Computed values

formula & symmetry & case & method & result \\
\hline
Ta5Ge3(101) slab & I4/mcm, No. 140 & Ta-terminated, with Ge beneath & r²SCAN & electron work function 4.2 eV \\
Zr7S12(010) slab & P-1, No. 2 & terminated by 2 S, with 2 S and 4 Zr beneath & r²SCAN & surface energy per unit area 0.6 J m-2 \\